Calculated properties

KHSe3 [P-1] | r2SCAN + SOC | valence spin splitting 0.00 meV | valence spin splitting coefficient α 0.00 eV Å | conduction spin splitting 0.00 meV | conduction spin splitting coefficient α 0.00 eV Å
Cs2AgGaF6 [Fm-3m] | r2SCAN shifted to the HSE06 gap | refractive index at long wavelengths 1.57 | electronic permittivity 2.46 | refractive index at 589 nm 1.58 | Abbe number 76 | onset of direct absorption at 1 per μm 6.30 eV | calculated onset above band gap 1.42 eV
CuAu-ordered InGaSb2 [P-4m2] | r2SCAN+rVV10 | energy above hull 17 meV/atom | cohesive energy 3.00 eV/atom | density 5.64 g/cm³ | formation energy with spin-orbit coupling -0.188 eV/atom
monoclinic Pb4O(PO4)2 [P2_1/c] | r2SCAN | mean Bader basin volume (Pb) 24.3 Å³ | mean Bader basin volume (P) 2.8 Å³ | mean Bader basin volume (O) 15.3 Å³